Computed values

Q: What does HSE06-D3(BJ)//r2SCAN+rVV10 give for the etch step (*Si)SiCl3 + HCl(g) → *SiH + SiCl4(g) (HCl breaking the last Si-Si back bond) on Si(111) with one H on each top Si atom (1.15 nm² cell) (remark: not checked against measurements)?
A: The ΔE_ads before reaction (negative if bound) is -0.23 eV, the ΔE (separated reactants → separated products) is -0.19 eV, the E(adsorbed products) − E(separated reactants) is -0.48 eV and the energy to desorb the gaseous product is 0.29 eV.

Task: estimate the HSE06-D3(BJ)//r2SCAN+rVV10 result for the reaction N-H* + HfCl4 → N-HfCl3* + HCl (first ligand exchange) on α-cristobalite SiO2(101) with 4.9 NH2 per nm² (1.63 nm² cell) (remark: not checked against measurements; the surface is metastable, as it has a lower form).
Answer: adsorption energy of the reactant before it reacts (negative values mean binding) -1.81 eV, energy of the separated products relative to the separated reactants -0.38 eV, reaction energy excluding product desorption (separated reactants to adsorbed products) -0.70 eV and desorption energy of the volatile product 0.32 eV